DFT results

slab model of the tetragonal HfO$_2$ (101) surface (P42/nmc, free-standing, 5 cation layers), 1 oxygen per 45 Å² of each face exchanged for 2 chlorine apiece, indices for lattice parameters 3.6, 3.6 and 5.2 Å; one-shot HSE06 on r2SCAN+rVV10 orbitals and geometries (remark: this method missed its lab check; the k-mesh can miss a band edge); ionization energy from the bulk VBM averaged over both surfaces 9.40 eV